[rev-vdW-DF2//r2SCAN+rVV10] hydroxylated β-Ga2O3(010), with 5.8 terminal OH and 5.8 bridging OH per nm², reaction O-GaEt2* + H2O2 → O-GaEt(OEt)* + H2O (oxidant's insertion; following O-H* + GaEt3 → O-GaEt2* + C2H6; the grafted Ga is bonded to one O and one OH of the surface), 1.37 nm² cell (remark: not checked against measurements): reactant adsorption energy (negative if bound) = -0.98 eV, energy of the separated products relative to the separated reactants = -4.09 eV, reaction energy ΔE, separated reactants → separated products, at the most favorable site found = -4.17 eV, reaction energy from separated reactants to adsorbed products, before desorption = -4.64 eV, desorption energy of the gas-phase product = 0.55 eV
[r2SCAN] amorphous InGaO_x (In/Ga = 1/5), Ga atom (bonded to 4 O; to 5 O without the defect; 3.48 Å from the defect) at an O vacancy (charge +2; the missing O was bonded to 1 In and 2 Ga; nearest metals Ga at 2.1 Å, Ga at 2.3 Å, In at 2.4 Å, Ga at 3.1 Å and Ga at 3.2 Å) (remark: such values missed their lab check; a learned potential made the glass; includes a lasting rearrangement of the glass): ⁷¹Ga quadrupole coupling C_Q (eQV_zz/h) = 33.7 MHz, asymmetry parameter of the nuclear quadrupole interaction = 0.29